Simulation summary

Crystal & Case & Method & Remark & Result \\
\hline
clean Co(0001) & reaction Mo(C6H6)2 → C12H11Mo* + H* (by C-H scission), 0.84 nm² supercell & r²SCAN+rVV10 & crowded by its periodic images & partial charge of the reacting Co atom at the transition state from Bader analysis 0.12 e; partial charge of the reacting C atom at the transition state from Bader analysis -0.31 e; partial charge of the reacting H atom at the transition state from Bader analysis -0.12 e \\
wz-CoO(0001) with 5.7 bridging OH nm⁻², as a model of the native oxide on cobalt & reaction [C2H3O2]* + HfCl4 → Cl* + [C2H3O2]HfCl3* at a full inhibitor layer of acetic acid (bound by AcOH + OH* → C2H3O2* + H2O; 5.7 per nm²), 1.40 nm² supercell & r²SCAN+rVV10 & an unconfirmed saddle & partial charge of the reacting Co atom at the transition state from Bader analysis 1.31 e; partial charge of the reacting O atom at the transition state from Bader analysis -1.29 e; partial charge of the reacting Hf atom at the transition state from Bader analysis 2.52 e; partial charge of the reacting Cl atom at the transition state from Bader analysis -0.64 e \\